First-principles data

BLYP gives Al4CN2O in I-42m a volume of 11 Å³/atom.
PBEsol gives Ta4Nb2Mo in Cmmm a volume of 18 Å³/atom.
TM gives LiYRhSb in F-43m a volume of 18 Å³/atom.
PBEsol predicts that Mg2LaCuP3 in P6_3/mmc has a volume of 22 Å³/atom.